Simulation summary

PBEsol predicts that MgScRhZn in F-43m has a softest optical mode frequency at q = 0 (negative if unstable) of 104.9 1/cm.

PET-MAD-S 1.6 (machine-learned potential) gives Sc4Rh2AuCu in R-3m a softest optical mode frequency at q = 0 (negative if unstable) of 68.85 1/cm.

PET-OMAD-S (machine-learned potential) predicts that CuTiGe in P63mc has a softest optical mode frequency at q = 0 (negative if unstable) of 114.0 1/cm.

PBEsol predicts that LaLuO3 in P6_3/mmc has a softest optical mode frequency at q = 0 (negative if unstable) of 57.82 1/cm, an orientationally averaged electronic relative permittivity ε_r,∞ of 4.284, a n_∞ (orientational average) of 2.070 and an optical birefringence (extraordinary minus ordinary) of -0.036.